DFT (PBE) predicts that Al1 In2 N3 (No. 36) has a cell length a of 3.401 angstrom, a b-axis length of 17.91 angstrom, a c lattice constant of 5.512 angstrom, a calculated density of 5.910 g/cm^3, an average nearest-neighbour interatomic distance of 2.038 angstrom and a d$_{min}$(Al–first shell) of 1.907 angstrom.

PBE+D3(BJ) gives Mo1 Se3 Te1 W1 (No. 156) (-2.25% [1$\bar{1}$00] uniaxial strain) a cell length a of 3.281 angstrom, a c lattice constant of 13.03 angstrom, a calculated density of 8.692 g/cm^3, an average nearest-neighbour interatomic distance of 2.551 angstrom, a d$_{min}$(W–first shell) of 2.522 angstrom and a largest W–ligand distance in the first coordination shell of 2.713 angstrom.

DFT (PBE) gives Be1 Fe1 Ni2 (No. 123) (biaxially strained by +2.25% in the (001) plane) a cell length a of 2.584 angstrom, a c lattice constant of 6.153 angstrom, a calculated density of 7.367 g/cm^3, an average nearest-neighbour interatomic distance of 2.329 angstrom, a d$_{min}$(Fe–first shell) of 2.521 angstrom and a largest Fe–ligand distance in the first coordination shell of 2.584 angstrom.

DFT (PBE) gives Bi2 F8 In1 Tl1 (No. 8) (+0.5% [100] uniaxial strain) a cell length a of 8.098 angstrom, a b-axis length of 8.133 angstrom, a c lattice constant of 8.163 angstrom, a calculated density of 5.492 g/cm^3, an average nearest-neighbour interatomic distance of 2.302 angstrom and a d$_{min}$(F–first shell) of 2.167 angstrom.